With r2SCAN+rVV10, we obtain for α-tin monoselenide a Kurtz–Perry effective second-harmonic generation coefficient d_KP of 0.00 pm/V and a max. d_SHG (all polarizations parallel) of 0.00 pm/V.
With r²SCAN, we obtain for BaSbAsO6 [P312, #149] a Kurtz–Perry effective second-harmonic generation coefficient d_KP of 0.81 pm/V, a max. d_SHG (all polarizations parallel) of 1.18 pm/V and a Miller coefficient of 0.068 pm/V.